Simulation summary

We ran r²SCAN+U on NiO5RhSc (Pbam, #55) and found that its largest atomic moment is 1.40 μB, its magnetisation is 0.00 T and its size of the spin polarisation at Fermi level is 100 %.
We ran r²SCAN on Cr2GeHfSe6 (Fdd2, #43) and found that its largest atomic moment is 3.00 μB, its magnetisation is 0.31 T and its lead of parallel spins over the best other order is 10 meV per magnetic atom.
When Co3Pt2Rh (R32, #155) is calculated with r²SCAN, the largest atomic moment is 2.16 μB, the magnetisation is 1.12 T, the size of the spin polarisation at Fermi level is 56 % and the lead of parallel spins over the best other order is 147 meV per magnetic atom.
When CuO3Pd2 (Cmme, #67) is calculated with r²SCAN+U (remark: the magnetic order is undecided), the largest atomic moment is 0.65 μB, the magnetisation is 0.00 T, the size of the spin polarisation at Fermi level is 0.00 % and the lead of parallel spins over the best other order is -18.5 meV per magnetic atom.
When O32Ru15 (Fmmm, #69) is calculated with r²SCAN, the largest atomic moment is 0.90 μB, the magnetisation is 0.02 T and the size of the spin polarisation at Fermi level is 9 %.
We ran r²SCAN+U on FeOCl (Pmmn) and found that its largest atomic moment is 3.90 μB, its magnetisation is 0.00 T and its lead of parallel spins over the best other order is -108 meV per magnetic atom.
We ran r²SCAN+U on Cs2F6KNi (I4/mmm, #139) (remark: the magnetic order is undecided) and found that its largest atomic moment is 0.91 μB, its magnetisation is 0.07 T and its lead of parallel spins over the best other order is 0.0 meV per magnetic atom.
We ran r²SCAN on U4Co3Ni (R3m) and found that its largest atomic moment is 1.26 μB, its magnetisation is 0.48 T and its size of the spin polarisation at Fermi level is 87 %.
When CrV3O7 (P-1) is calculated with r²SCAN+U, the largest atomic moment is 2.39 μB, the magnetisation is 0.74 T and the lead of parallel spins over the best other order is 5 meV per magnetic atom.
We ran r²SCAN on Nb2Mn3Si (P63/mmc) (remark: the magnetic order is undecided) and found that its largest atomic moment is 2.11 μB, its magnetisation is 0.00 T, its size of the spin polarisation at Fermi level is 0.00 % and its lead of parallel spins over the best other order is -42 meV per magnetic atom.
We ran r²SCAN on MoO5Zn3 (P3, #143) and found that its largest atomic moment is 0.55 μB, its magnetisation is 0.00 T, its size of the spin polarisation at Fermi level is 25 % and its lead of parallel spins over the best other order is -37 meV per magnetic atom.
We ran r²SCAN+U+rVV10 on F2SeW (P3, #143) (remark: the magnetic order is undecided) and found that its largest atomic moment is 1.51 μB and its magnetisation is 0.06 T.
We ran r²SCAN on Nb2O5Zr (C2/m, #12) and found that its largest atomic moment is 0.20 μB, its magnetisation is 0.00 T and its lead of parallel spins over the best other order is -4 meV per magnetic atom.
We ran r²SCAN+U on Mn2GeWO6 (R3) and found that its largest atomic moment is 4.14 μB, its magnetisation is 0.00 T and its lead of parallel spins over the best other order is -76 meV per magnetic atom.
We ran HSE on Mg3MnO4 (R-3m) and found that its largest atomic moment is 4.22 μB, its magnetisation is 0.00 T and its lead of parallel spins over the best other order is -65 meV per magnetic atom.
When MoN3Zr2 (Cmcm, #63) is calculated with r²SCAN, the largest atomic moment is 0.15 μB, the magnetisation is 0.00 T, the size of the spin polarisation at Fermi level is 0.00 % and the lead of parallel spins over the best other order is -12.7 meV per magnetic atom.